DFT results

transition-state theory on optB88-vdW//r2SCAN+rVV10 predicts that MoCl5 adsorbed on a full inhibitor layer of acetic acid (bound by AcOH + OH* → C2H3O2* + H2O; 4.1 per nm²), less one molecule per cell, on amorphous TiO2 film surface with an areal OH density of 4.1/nm² (10 Pa gas pressure, 1.46 nm² cell) (remark: not checked against measurements; one patch of a glass that a learned potential made; with estimated vibrations) has a log10 of the equilibrium site occupancy (fraction of sites) by the intact molecule at 400 °C, neglecting reactions of -5.8.

RPBE//rev-vdW-DF2 gives bond cleavage in SiCl2OH* yielding SiCl2* and OH* on a hexagonal MoSi2(10-11) surface terminated by Si atoms an intrinsic activation energy of the surface step, from the adsorbed reactant of 0.16 eV.

ωB97M-V//ωB97X-D3(BJ) gives gaseous NbO(OH)2 (name: dihydroxooxoniobium) a cation energy change on optimisation from the neutral molecule's geometry of -0.36 eV and a ΔE_relax (anion, neutral geometry → anion geometry) of -0.15 eV.

rev-vdW-DF2 predicts that cyclic C(C(C)(CH3))CHCC(C)CHCH adsorbed on Ru(10-11) has a d_min(C–Ru), adsorbate C to surface Ru of 1.99 Å and a longest C–C bond in the adsorbed species of 1.50 Å.

PBEsol on r2SCAN geometries predicts that slip by 1/2[1-10] on (111) in Cu3Au (Pm-3m) (between atomic planes 2.19 Å apart, under 2% compressive biaxial strain in the plane) (remark: not checked against measurements) has an unstable stacking energy, atoms relaxed only perpendicular to the fault plane of 495 mJ/m² and a generalized stacking fault energy (GSFE) at the end of the slip path, relaxed only normal to the fault plane of 123 mJ/m².

r2SCAN on r2SCAN+rVV10 geometries predicts that a free-standing (10-10) film of 6 cation layers cut from wurtzite (P63mc) GaN (bare) (remark: not checked against measurements) has a surface energy σ (mean of both faces) of 1.88 J m⁻², a total energy minus that of bulk wurtzite (B4, P63mc) of 322.4 meV per cation and an absolute electrostatic potential energy difference between the vacuum regions on either side of the slab of 0.00 eV.

r2SCAN+rVV10 predicts that Al single atom on pristine 2D hexagonal bilayer SiO2, free-standing (at the saddle point for penetration through the sheet) has a sheet distortion energy (E_dist) of 0.18 eV.

HSE06-D3(BJ)//r2SCAN+rVV10 gives the reaction SiH2Cl2(g) → SiHCl2* + H* (dissociative adsorption; SiHCl2 goes to the Si adatom and H to the Si rest atom) at an adatom and the nearest rest atom (bare Si and bare Si) on clean Si(111)-2×2 with adatoms (1.54 nm² cell) (remark: r2SCAN+rVV10 missed its lab check on barriers) an activation energy from the adsorbed state of 0.64 eV, a TS energy vs. separated reactants of 0.10 eV, a reverse activation energy of 2.23 eV and an overall barrier height, largest energy difference between any state and a later, higher one of 0.64 eV.

r2SCAN+rVV10 predicts that wurtzite-type Ga0.75Sc0.25N with indium substituted on 8.33% of the cation sites (zero pressure, one Ga32Sc12In4N48 SQS, single-domain state) has a frozen-ion piezoelectric stress coefficient e33 of -0.87 C/m², an internal-strain part of the piezoelectric stress constant e33 of 2.41 C/m² and a clamped-ion elastic modulus C33 of 372 GPa.

rev-vdW-DF2 predicts that the band of the umbrella of CH3 bonded to Si (2 modes per cell) at the reacting site after the step O-H* + O-SiMe2(NMe2)* → (O)2SiMe2* + HNMe2 (earlier: SiMe2(NMe2)2 binds at O-H and loses NMe2 as HNMe2) on amorphous SiO2 with 4.1 OH per nm² (1.5 nm² cell) (remark: not checked against measurements; one small patch, and a learned potential made the glass; the product may have lower forms) has an IIR per cell (E ⊥ surface) of 28 km/mol.

ωB97M-V//ωB97X-D3(BJ) predicts that the reactant complex of the gas-phase reaction Si(CH3)3(OCH3) + Si(O)(OSiH3)3 → Si(CH3)3(OCH2) + Si(OH)(OSiH3)3 (doublet; second reactant: a molecular model of a non-bridging oxygen, which is an Si-O radical; surface modeled: silica) (remark: not checked against measurements) has a ΔH(298 K) relative to separated reactants of -42.6 kJ mol⁻¹.

ωB97X-D3(BJ) predicts that gaseous Ti(vinyl)(OMe)3 (name: trimethoxo(vinyl)titanium) has a charge on the Ti atom from Hirshfeld population analysis (HPA) of 0.61 e, a q_Hirshfeld(vinyl) of -0.17 e and a net Hirshfeld charge per methoxo group of -0.15 e.

r2SCAN+rVV10 predicts that trimethyl(pyrrolidino)silane adsorbed on amorphous Si3N4 with 4.3 NH2 and 4.3 NH per nm² (coverage 0.86 per nm², intact) (remark: one small patch, and a learned potential made the glass; the surface is metastable, as it has a lower form) has a net atoms-in-molecules (Bader) charge on the adsorbate of -0.01 e and a vacuum energy level shift on adsorption of -0.03 eV.

r2SCAN-D4//PBE0-D3(BJ) gives the gas-phase reaction SnMe(NMe2)3 + H2O → SnMe(NMe2)2(OH) + HNMe2 (remark: not checked against measurements; the barrier from the reactants' complex may be much higher) a one-step activation enthalpy at 298 K relative to the separated reactants of -15.6 kJ mol⁻¹.

RPBE//rev-vdW-DF2 predicts that NHNH adsorbed on the Pt (111) facet (remark: the same calculation in rev-vdW-DF2 missed its lab check) has an adsorption energy ΔE_ads (exothermic negative) of -0.63 eV and a formation energy referenced to gas-phase NH3 and H2 of 2.62 eV.

r2SCAN+rVV10 predicts that polar orthorhombic (Pca21) ZrO2 with Gd on 18.8% of the cation sites and compensating vacancies on 4.69% of the O sites (stress-free, one quasi-random Zr26Gd6O61 cell) (remark: the polar phase is strongly distorted; a more distorted form of the stress-free polar phase is lower) has a density of 6.368 g cm⁻³ and an effective phonon frequency of the polar modes of 264 cm^-1.

DFT (r2SCAN) predicts that a Zn atom (bonded to 4 O; 3.79 Å from the defect) at interstitial H (charge -1; as H on metal; nearest metals In at 2.1 Å, In at 2.2 Å, In at 2.2 Å, In at 2.9 Å and Zn at 2.9 Å) in amorphous oxide with a metal composition of In:Ga:Zn = 5:1:6 (remark: such values missed their lab check; a learned potential made the glass; usually not the lowest form at this charge) has a C_Q (e²qQ/h) of ⁶⁷Zn of 16.6 MHz and a quadrupole asymmetry parameter η of 0.42.

a collision-limit estimate on r2SCAN-D4//PBE0-D3(BJ) gives the gas-phase reaction Ir(hfac)(cod) → Ir(cod) + hfac (cod: 1,5-cyclooctadiene, hfac: hexafluoroacetylacetonato) (remark: not checked against measurements) a common logarithm of an upper bound on the high-pressure-limit rate constant in s⁻¹ at 200 °C of -35.8, a common logarithm of an upper bound on the high-pressure-limit rate constant in s⁻¹ at 300 °C of -25.6 and a common logarithm of an upper bound on the high-pressure-limit rate constant in s⁻¹ at 400 °C of -18.5.

B2GP-PLYP-D3(BJ)//ωB97X-D3(BJ) predicts that gas-phase CoF⁺ production via e⁻ + CoF(CO) → CoF⁺ + CO + 2e⁻ (remark: not checked against measurements) has a thermochemical reaction threshold ΔE(0 K) of 11.01 eV.

DFT (LDA) gives a monoclinic (P21/c) HfO2 supercell with 12.5 Al atoms per 100 cation sites and 3.12 compensating vacancies per 100 O sites, with the dopants filling consecutive cation planes stacked along [001] of the polar phase (no applied stress or strain, modeled with a Hf28Al4O62 cell) (remark: not checked against measurements) an energy difference from the polar Pca2_1 phase, E − E(Pca2_1) of -25.0 meV per formula unit.

RPBE + dilute-defect thermodynamics predicts that antisite–interstitial pair (Si_Pd + Pd_i) in PdSi (Pnma) (lowest-energy configuration found) (remark: not checked against measurements) has an effective defect formation energy E_f,eff from the local Arrhenius slope of concentration at 300 °C, stoichiometric compound of 2.21 eV, an E_f^eff (300 °C, 0.2 at.% excess Pd) of 2.95 eV and an E_f^eff (300 °C, 0.2 at.% excess Si) of 1.58 eV.

RPBE predicts that the silicon adatom on a (110)-oriented, Si-terminated surface of FeB-structure HfSi (as-cleaved surface cell kept, top atoms shifted to the lowest minimum found) (remark: not checked against measurements; uses lower magnetic states in which it wasn't relaxed) has a 300 °C effective formation energy referred to the bulk crystal at stoichiometry of 0.25 eV.

r2SCAN+rVV10 gives Pb-doped monoclinic Hf0.5Zr0.5O2 (P21/c) with Pb on 9.38% of cation sites and charge-compensating vacancies on 4.69% of O sites (relaxed lattice parameters and positions (zero stress), one Zr15Hf14Pb3O61 SQS, no configurational averaging) (remark: not checked against measurements) a calculated band gap (counting any defect levels) of 3.31 eV.

ωB97X-D3(BJ) predicts that gaseous HNMe2 (name: dimethylamine) has a zero-point energy correction of 2.534 eV.